Calculated properties

formula & case & method & remark & result \\
\hline
glassy InGaZnO₄ & reaction In-O + H2 → In-H + H-O of one molecule with one In-O bond, at one representative 2.19 Å In–O bond, attacked In coordinated by 6 O, leaving O by 4 In at 108°, 112° and 139° to that bond & transition-state theory on r2SCAN+rVV10 & not checked against measurements; a learned potential made the glass; other bonds change too; reducing the cations instead may be far more favourable; no tunnelling or back reaction & log₁₀ A (pre-exponential factor A in s⁻¹, with zero-point correction, 25 °C) 14.5; log₁₀ A (pre-exponential factor A in s⁻¹, with zero-point correction, 400 °C) 13.7; log₁₀ A (pre-exponential factor A in s⁻¹, with zero-point correction, 900 °C) 13.3 \\
AlH(CH₃)₂_ad → AlH(CH₃)_ad + CH₃_ad on F-precovered RuAl(100) (Al-term., 13.0 F_ad/nm²) & lateral cell area: 1.07 nm² & RPBE//rev-vdW-DF2 & this method puts whole depositions too far uphill; the surface itself rearranges; a bond is so stretched that an adsorbate may be little more than its pieces; the layer rearranges into a higher form than its reference, and a lower one may exist & energy of reaction with all species adsorbed separately -1.34 eV \\
α-cristobalite SiO₂(101) with a trimethylsiloxy grafting density of 2.4 nm⁻² and 2.4 OH groups per nm² & band of the rock of CH3 bonded to Si (the highest in wavenumber of 3 such; one mode per cell) at the reacting site after the step O-H* + HfCl4 → O-HfCl3* + HCl, A_cell = 1.6 nm² & DFT-PBEsol & such values missed their lab check in r2SCAN+rVV10; one of several forms of this termination; the product may have lower forms & harmonic vibrational wavenumber ν̃ 879 cm-1 \\
single Ag adatom at a type-A step edge (square microfacet) of Pt(111) & - & transition-state theory on RPBE with PBEsol's prefactor & the same calculation in r2SCAN+rVV10 missed its lab check on barriers & hopping rate per path along the step edge, at its foot, at 25 °C 2.8e+07 s⁻¹; hopping rate per path along the step edge, at its foot, at 100 °C 2.9e+08 s⁻¹; hopping rate per path along the step edge, at its foot, at 250 °C 4.3e+09 s⁻¹; hopping rate per path along the step edge, at its foot, at 400 °C 1.9e+10 s⁻¹ \\